Calculated properties

According to r2SCAN+rVV10//rev-vdW-DF2, the reaction Mo(C6H6)2(g) + 2 SiH4(g) → MoSi2(s) + C6H6(g) + 3 C2H2(g) + 4 H2(g) (remark: this method missed its lab check, putting depositions too far uphill) has an electronic reaction energy of 4.16 eV, a reaction free energy with each gas at 1 bar (200 °C) of 0.39 eV, a reaction free energy with each gas at 1 bar (300 °C) of -0.32 eV and a reaction free energy with each gas at 1 bar (400 °C) of -1.04 eV.
At the r2SCAN meta-GGA level, an O atom (bonded to 1 In, 1 Ga and 1 Zn at 1.84 to 2.15 Å) in amorphous In-Ga-Zn oxide (In:Ga:Zn = 5:1:6) (defect-free, quenched sample 6) (remark: such values missed their lab check; a learned potential made the glass) shows a quadrupole coupling C_Q of ¹⁷O of 3.05 MHz and a field-gradient asymmetry η of 0.31.
According to r2SCAN+rVV10, the reaction O-Fe(C5H5)* + N2H4 → O-Fe(NHNH2)* + CpH (co-reactant's ligand exchange; following O-H* + FeCp2 → O-Fe(C5H5)* + CpH; the grafted Fe is bonded to one O and one OH of the surface) on α-cristobalite SiO₂(101) with 4.9 single Si-OH groups per nm² (1.63 nm² cell) has a zero-point correction to the activation barrier (from the adsorbed state) of -0.17 eV, a zero-point correction to the transition-state energy (relative to the separated reactants) of -0.07 eV, a zero-point correction to the adsorption energy before reaction of 0.10 eV and a zero-point correction to the reaction energy (from the separated reactants to the separated products) of -0.01 eV.
According to harmonic transition-state theory on rev-vdW-DF2, CH₃CH₂I* dissociation to CH₃CHI* + H* on Cl/Ru(0001) with 5.9 Cl atoms/nm² (1.02 nm² cell) (remark: this method missed its lab check on clean surfaces' barriers; the barrier may be too high, as the path starts above the reactants' lowest state; any barrier to entering the layer is left out) has a log10 of the reaction probability per collision from the gas (300 °C, if the layer doesn't block it) of -1.8.
At the ωB97X-D3(BJ) level, gaseous ScCl3(PMe3) (name: trichloro(trimethylphosphine)scandium) shows a Sc-Cl distance (center to ligand) of 2.305 Å, a Sc-P distance of 2.606 Å, a smallest Cl-Sc-Cl angle of 119 degrees, a largest Cl-Sc-Cl angle of 120 degrees, a smallest Cl-Sc-P angle of 94 degrees and a largest Cl-Sc-P angle of 95 degrees.
At the optB86b-vdW on r2SCAN geometries level, a Pd-for-Nb substitution (PdNb) in niobium nitride (NbN) (space group #187) (rich limits set by the pure elements or spontaneous vacancies, ignoring other compounds) (remark: not checked against measurements) shows a solution energy (Nb-rich, Pd from bulk Pd) of 3.88 eV and a solution energy (N-rich, Pd from bulk Pd) of 1.21 eV.
According to PBEsol ΔSCF on HSE06 geometries, an added S atom (bonded to 1 O at 1.67 Å, 1 Ga at 2.28 Å and 1 In at 2.57 Å; 1.6 Å into the amorphous InGaZnO4 from the interface) at an O vacancy with added S (charge +2; 1.6 Å into the amorphous InGaZnO4 from the interface) in a stack of amorphous Al₂O₃/amorphous InGaZnO₄ heterostructure (remark: atoms' shifts narrowly missed their lab check; one small model of the interface) has a core-level S 2p3/2 binding energy (from the valence band maximum of amorphous InGaZnO4, calibrated to one measured line) of 162.47 eV.
According to RPBE//rev-vdW-DF2, Br-precovered Mo(321) (7.2 Br per nm²) with adsorbed NH₂ (1.11 nm² cell) (remark: the same calculation in rev-vdW-DF2 missed its lab check on clean surfaces) has a formation energy (against NH3(g) and H2(g)) of -0.55 eV and a change in adsorption energy from the clean surface (positive if weaker) of 0.76 eV.
According to PBE0-D3(BJ)/SMD//B3LYP-D4, the aqueous-phase oxidation of SiH₂(OH)-SnH₃ (a model cluster for SiGeSn) with H₂O₂ at the Si-Sn bond (3 further explicit waters, etchant at 1 mol/L, multistep oxidation) (remark: this method missed its lab check) has a log10 of the Eyring rate per bond in s⁻¹ (25 °C, 1 mol/L of etchant) of 0.5.
According to r2SCAN+rVV10, the reaction I* + H* → HI(g) (recombinative desorption) at two neighbouring top atoms (Si-I and Ge-H) on otherwise hydrogen-covered silicon (111) surface (1.15 nm² cell) has a zero-point correction to the reaction energy (to the separated products) of -0.09 eV.
According to HSE06 (relaxed in HSE06), H_i in a melt-quenched a-InGaZnO₄ model, dT/dt = -270 K/ps during the quench (168-atom sample no. 8) (remark: a learned potential made the glass; the activation energy is too high, to judge by measurements) has a long-range migration barrier from the deepest site (charge +1) of 1.02 eV.
At the DD-PBE0 on HSE06 geometries level, a defect pair of a Ti-for-Si substitution and interstitial N (Ti_Si–Nᵢ) in 4H-SiC (space group #186) (4H polytype, charge 0, spin 1/2, on the quasi-cubic site of Si, about Cs symmetry, nucleus: Ti with 1 N at 1.92 Å and 4 C at 2.01 to 2.06 Å, part of the defect, 1.92 Å from the atom with the most spin) (remark: transition-metal guests' couplings missed their lab check) shows an isotropic ⁴⁷Ti hyperfine coupling a of 3.07 MHz and an axial ⁴⁷Ti hyperfine coupling b (A∥ = a + 2b) of 0.63 MHz.
According to r2SCAN on HSE06 geometries, interstitial Ag (Agᵢ) in beta-Si₃N₄ (charge -2, spin 1/2, about Cs symmetry, nucleus: N with 3 Si at 1.67 to 1.74 Å, 3.98 Å from the atom with the most spin) (remark: this charge is never the stable one) has a quadrupole coupling eQVzz/h of ¹⁴N of -1.49 MHz and a net spin on the atom (in its Voronoi cell) of 0.011 electrons.
According to LC-ωPBE-D3(BJ)/SMD//B3LYP-D4, the aqueous cleavage of the B-O bond of B(OH)F-OSi(OH)3 (a cluster model of borosilicate glass) by HO2⁻ (keeping its O-O bond) (3 further explicit waters, etchant at 1 mol/L, associative path) (remark: this method missed its lab check; the change with temperature is unreliable) has a log10 of the Eyring rate per bond in s⁻¹ (80 °C, 1 mol/L of etchant) of 0.4.
At the DFT (PBEsol) level, a single Pt adatom on Rh(111) under 3% of biaxial compression (remark: the same calculation in r2SCAN+rVV10 missed its lab check on metal adatoms) shows an adsorption energy from the free atom (negative if bound) of -5.158 eV.
At the HSE06 hybrid DFT level, H_i at the Si₃N₄/GaN interface for both polarities of GaN (3.7 Å into the GaN from interface 1, the Ga face, (0001), of GaN against Si3N4, bonded to 1 N at charge +1, bonded to 2 Ga at charge -1, Fermi level at the VBM of GaN, against H2 molecules) (remark: one site in one model; its depth differs with its charge; not checked against measurements) shows a formation energy (charge -1) of 4.89 eV.
At the RPBE//rev-vdW-DF2 level, Al(CH3)3 adsorbed on Al-terminated γ-TiAl(110) precovered with 6.6 I per nm² (1.37 nm² cell) (remark: the same calculation in rev-vdW-DF2 missed its lab check on clean surfaces; the surface itself rearranges; an adsorbed state may be short-lived; may include a further rebuilding of the surface; it binds differently on the clean surface) shows a change in adsorption energy from the clean surface (positive if weaker) of 0.28 eV.
At the r2SCAN+rVV10 on r2SCAN geometries level, an extra Fe atom in hydrogenated amorphous silicon nitride (SiN:H) with 20% H (mean over cells' lowest sites) (remark: not checked against measurements; the glass is a bond-switching model; the guest binds to a flaw of the glass in some cells) shows a transition level above valence band (+2/0) of 1.30 eV and a transition level above valence band (0/-1) of 2.58 eV.
At the r2SCAN meta-GGA level, a freestanding (0001) thin film (t = 2.2 nm) of niobium silicide (NbSi₂) (space group #180) (10 atomic layers, 300 K, current along [11-20], by projection on atomic spheres) shows a share of the ballistic conductance (layer 1 from the top, Nb/Si) of 20.2 %, a share of the ballistic conductance (layer 2 from the top, Nb/Si) of 12.9 %, a share of the ballistic conductance (layer 3 from the top, Nb/Si) of 6.8 %, a share of the ballistic conductance (layer 4 from the top, Nb/Si) of 7.1 %, a share of the ballistic conductance (layer 5 from the top, Nb/Si) of 7.3 % and a share of the ballistic conductance (layer 6 from the top, Nb/Si) of 5.8 %.
According to binary-encounter-Bethe (BEB) theory on Hartree-Fock orbitals with an ωB97M-V threshold, gaseous SnO(OH)2 (name: dihydroxooxotin) (remark: this method missed its lab check) has a peak total electron-impact ionization cross section of 8.22 Å².
At the r2SCAN+rVV10 level, a C atom (in C2F3O2; bonded to 3 F and C) of the adsorbed product of the step OH* + CF3COOH → O2CCF3* + H2O on hydroxylated β-Ga2O3(010), with 5.8 terminal OH and 5.8 bridging OH per nm² (coverage 0.73 per nm²) (remark: the product may have lower forms) shows a shortest bond length C-F of 1.33 Å, a longest bond length C-F of 1.34 Å, a bond length C-C of 1.54 Å and a height above the adsorbate-free surface's top heavy atom of 2.0 Å.
At the HSE06 hybrid DFT level, a defect pair of a Zn-for-In substitution and a Zr-for-In substitution (ZnIn–ZrIn) in bixbyite In₂O₃ (space group #206) (in its lowest form at each charge) (remark: the supercell may bias an open shell's anisotropy; not checked against measurements) shows a change in formation energy at a hydrostatic volume change of -1.5% (charge +1, Fermi level at the valence band top) of -53 meV, a change in formation energy at a hydrostatic volume change of +1.5% (charge +1, Fermi level at the valence band top) of 47 meV, a change in formation energy at -2% biaxial strain in the (001) plane in the most favourable orientation (charge +1, Fermi level at the valence band top) of -140 meV, a change in formation energy at +2% biaxial strain in the (001) plane in the most favourable orientation (charge +1, Fermi level at the valence band top) of 31 meV, a change in formation energy at -1% strain under uniaxial stress along [110] in the most favourable orientation (charge +1, Fermi level at the valence band top) of -32 meV and a change in formation energy at +1% strain under uniaxial stress along [110] in the most favourable orientation (charge +1, Fermi level at the valence band top) of 2 meV.
At the harmonic transition-state theory on optB88-vdW//rev-vdW-DF2 level, the formation of SiH₃SiH₂* and H* from Si₂H₆* on the Ni/Si-terminated NiSi(111) slab with CH₂CHCH₂ preadsorbed at a surface density of 1.7 nm⁻² (1.16 nm² cell) (remark: the same calculation in rev-vdW-DF2 missed its lab check on clean surfaces' barriers) shows a log10 of the backward rate constant in s⁻¹ (300 °C, per site at unit coverages) of 1.4 and a log10 of the reaction probability per collision from the gas (300 °C, if the layer doesn't block it) of -0.8.
According to HSE06 hybrid DFT, monoclinic (P21/c) ZrO₂ with Sc on 6.25% of cation sites and Cl on 3.12% of anion sites (stress-free, one quasi-random Zr30Sc2O62Cl2 cell) has a mean static permittivity (at fixed strain) of 19.9, a lowest principal static permittivity (at fixed strain) of 16.8, a middle principal static permittivity (at fixed strain) of 20.9 and a highest principal static permittivity (at fixed strain) of 22.0.